Calculated properties

crystal, symmetry, system, theory, result, lab value
orthorhombic yttrium fluoride, -, "F vacancy (V_F) diffusion, ion charge: -1, path: the easiest", r2SCAN on a learned potential's paths, migration barrier 0.17 eV, -
skutterudite iridium triphosphide, -, substitutional O on the P site (O_P), r2SCAN with HSE06 band edges, transition level above valence band (0/-1) 0.12 eV; transition level below conduction band (0/-1) 0.60 eV, -
Y2BaS4, Pnma, "neutral S-site vacancy (V_S), site 4c at 0.48 0.25 0.28, S-rich", r2SCAN+rVV10, defect formation energy 4.81 eV, -
InAgSeS, Cc, "(010) slab, outermost layer InSeS, subsurface Ag", r2SCAN+rVV10, outer atoms move out from slab middle (Se) -0.01 Å; outer atoms move out from slab middle (In) -0.53 Å; outer atoms move out from slab middle (S) 0.34 Å, -
Y4C7, P2_1/c, -, r2SCAN meta-GGA, energy above hull 0.0 meV/atom; cohesive energy 6.79 eV/atom; density 4.59 g/cm³, -
GdSr2O4, Pbam, "(100) slab, outermost layer Gd, subsurface Sr and, on the other side, outermost layer Sr, subsurface O", r2SCAN meta-GGA, mean surface energy 1.02 J/m²; mean tensile surface stress averaged over directions -0.6 N/m, -
ordered Ba1.5Sr1.5SbN, P6_3/mmc, "substitutional Pr on the Sr site (Pr_Sr), in the growth that favours it most", r2SCAN+rVV10 with HSE06 band edges, formation energy with Fermi level at valence band top (charge +1) -0.23 eV; formation energy with Fermi level at valence band top (charge 0) 0.99 eV; formation energy with Fermi level at valence band top (charge -1) 2.69 eV, -
ZnIn2Te4, I-4, "Zn migration by the interstitial mechanism, charge: 2, path: the easiest", HSE06 on a learned potential's paths, migration barrier 1.81 eV, -
WGd6O12, R-3, -, r2SCAN meta-GGA, energy above hull 0.0 meV/atom; cohesive energy 7.00 eV/atom; density 8.18 g/cm³; formation energy with spin-orbit coupling -3.513 eV/atom, WGd6O12 (phase not stated): formation enthalpy = -6410.3 kJ/mol (298 K)
LuVxNi1−xO3 (x = 0.875), Pnma, disordered solid solution, r2SCAN+U, mean nearest neighbour distances (V–O) 2.00 Å; mean nearest neighbour distances (Ni–O) 2.06 Å, -
ordered MgTe0.75S0.25, Pmn2_1, "interstitial H atom (H_i), in the growth that favours it most", r2SCAN+rVV10 with HSE06 band edges, formation energy with Fermi level at valence band top (charge +1) 0.61 eV; formation energy with Fermi level at valence band top (charge -1) 3.47 eV, -
CdTe (cadmium telluride), -, "substitutional P on the Te site (P_Te), in the growth that favours it most", r2SCAN+rVV10 with HSE06 band edges, formation energy with Fermi level in mid gap 0.51 eV, -